Calculated properties

ZrHfO₄ (space group No. 65), nitrogen replacing oxygen (NO), Wyckoff 4g, CN = 1 (Hf) + 2 (Zr), ⟨d⟩ = 2.10 Å, best-case growth for incorporation, μ − μ(element) = -1.03 eV for N and -4.13 eV for O / r2SCAN with HSE06 band edges (remark: the host itself is unstable; the chemical potentials are unsure; not checked against measurements) / E_form (E_F at midgap) 1.52 eV
ZrO2 (space group P42/nmc), Cr on Zr's site, with the pure elements as reservoirs / rev-vdW-DF2 with HSE06 band edges (remark: not checked against measurements) / E_form (E_F at midgap) 5.74 eV / q minimizing the formation energy E_f(q) at E_F = E_g/2 above the VBM 0.00 e